Simulation summary

Within PBEsol, PtRu2Pd3Si3 (Amm2, #38) (+1% equibiaxial strain in (001)) is found to have a volume of 14 Å³/atom.

alpha-Fe2O3 (R-3c) (+1.5% biaxial strain in the (0001) plane) was studied in r²SCAN, where its energy relative to the unstrained cell equals 5.108 meV/atom and its mean in-plane stress, positive in tension equals 5.654 GPa.

FeCs3F5 (P4/mbm, #127) was studied in PBE+U, where its largest spin moment on one atom equals 3.770 μB.

Measurements on TiN (Fm-3m) find a bulk modulus of 318 GPa (rock-salt). osbornite (TiN) was studied in MS2, where its bulk modulus equals 308 GPa.

Ir2PtTiSi4 (Pm, #6) (at p = 10 GPa) was studied in LDA, where its volume equals 14 Å³/atom.

Within r²SCAN, Rb12IClBr10 (C2/m) (at 3 GPa) is found to have a lattice constant a of 17.76 Å, a lattice constant b of 7.939 Å, a lattice constant c of 11.21 Å, a density of 4.398 g/cm³, a mean distance to the nearest neighbour of 3.394 Å and a shortest distance from I to its first shell of neighbours of 3.510 Å.

ZnCdAs4 (F222, #22) was studied in PBE, where its volume equals 24 Å³/atom.

SnSi2Ge3 (Imm2, #44) (uniaxially strained by +1% along [001], zero transverse strain) was studied in optB88-vdW (remark: doubtful: the gap is so narrow that the bands may be crossed or inverted), where its calculated smallest direct gap equals 0.077 eV.

Within PBE, YSc2InN4 (R3m) (+1.5% biaxial strain in the (0001) plane, other dimensions held) is found to have a calculated smallest direct gap of 1.642 eV.

In experiments on unstrained FeI2 (CdI2 type, P-3m1), the ordered moment is 3.7 μB (for Fe). CdI2-type FeI2 (uniaxially strained by +2% along [11-20], zero transverse strain) was studied in rev-vdW-DF2, where its density of states within about 0.4 eV of the Fermi level equals 1.053 states/eV per atom, its largest spin moment on one atom equals 3.348 μB, its energy relative to the unstrained cell equals 2.190 meV/atom and its uniaxial stress, positive in tension equals 1.060 GPa.

MgGaInO4 (R3m, #160) was studied in CHGNet 0.3.0 (machine-learned potential), where its volume equals 12 Å³/atom.

TaScO4 (Cmmm, #65) was studied in SevenNet-l3i5 (machine-learned potential) (remark: without LO-TO splitting), where its highest zone-center phonon frequency equals 789 cm-1.